Calculated properties

GGA-PBEsol gives CoRuSi₂ [P2₁, #4] a cell length a of 4.560 Å, a b of 4.561 Å, a c lattice constant of 4.567 Å, a density of 7.559 g/cc, an average nearest-neighbour interatomic distance of 2.322 Å and an interaxial angle β in the conventional cell of 90.23 degrees.
GGA-PBE gives Ni₂Pd [P6₃/mmc, #194] a cell length a of 4.196 Å, a c lattice constant of 5.030 Å, a density of 9.691 g/cc and an average nearest-neighbour interatomic distance of 2.453 Å.
GGA-PBE predicts that Cu₂Fe₄Nd₂P₅ [I4/mmm, #139] has a cell length a of 3.820 Å and a c lattice constant of 26.39 Å.
GGA-PBEsol predicts that LaScTa2O8 [Cm] (-1% uniaxial strain along [100]) has a cell length a of 14.81 Å, a b of 3.896 Å, a c lattice constant of 5.502 Å, a density of 7.064 g/cc, an average nearest-neighbour interatomic distance of 1.979 Å and a minimum first-shell distance around Ta of 1.836 Å.
Experimentally, CrSe2 (P-3m1) has a = 3.399, c = 5.915 Å (octahedral coordination). rVV10 gives CrSe₂ [P3̄m1, #164] a cell length a of 3.555 Å, a c lattice constant of 5.719 Å, a density of 5.569 g/cc and an average nearest-neighbour interatomic distance of 2.514 Å.
GGA-PBE predicts that Mg5Zn3O8 [R3m] has a cell length a of 3.012 Å, a c lattice constant of 60.31 Å, a density of 4.684 g/cc, an average nearest-neighbour interatomic distance of 2.138 Å, a minimum first-shell distance around O of 2.107 Å and a d_max from O to its first coordination shell of 2.201 Å.
rev-vdW-DF2 gives ordered Sn₀.₅Ge₀.₅O [Cm, #8] a cell length a of 4.879 Å, a b of 4.704 Å, a c lattice constant of 11.59 Å, a density of 5.580 g/cc, an average nearest-neighbour interatomic distance of 1.988 Å and an interaxial angle β in the conventional cell of 91.02 degrees.
In the lab, unstrained O3PbTi (macedonite, tetragonal perovskite, P4mm) shows a density of 7.82 g/cm³. In the lab, unstrained O3PbTi (tetragonal perovskite, P4mm) shows a = 3.903, c = 4.152 Å. GGA-PBEsol gives macedonite (O₃PbTi) (-1% uniaxial strain parallel to [001]) a cell length a of 3.884 Å, a c lattice constant of 4.164 Å, a density of 8.013 g/cc, an average nearest-neighbour interatomic distance of 2.000 Å, a minimum first-shell distance around Pb of 2.501 Å and a d_max from Pb to its first coordination shell of 2.786 Å.